Simulation summary

hydroxylated (101) face of α-cristobalite SiO2 with 4.9 OH nm⁻² present as single silanols, band of the scissor of CH2 bonded to C and N (mixed with the antisymmetric deformation of CH3 bonded to C; 2 modes per cell) at the reacting site after the step O-SiMe3* + SiH2(NEt2)2 → O-SiH2(NEt2)* + SiMe3(NEt2) (earlier: SiMe3(NMe2) binds at O-H and loses NMe2 as HNMe2), simulation cell of 1.6 nm² / PBEsol (remark: such values missed their lab check in r2SCAN+rVV10; the product may have lower forms) / harmonic wavenumber (intensity-weighted mean) 1428 cm-1